Computed values

r2SCAN+rVV10//rev-vdW-DF2 run on elementary step CH2C(C)O* + O* → CHC(C)O* + OH* on Mo(110) (remark: not checked against measurements) finished: reaction energy at infinite separation of the adsorbed species = 1.19 eV
RPBE//rev-vdW-DF2 run on dissociation of adsorbed CH2CHC(CCH)CHC into adsorbed CHCHC(CCH)CHC and H on Ru(10-15) (remark: not checked against measurements) finished: reaction energy at infinite separation of the adsorbed species = -0.04 eV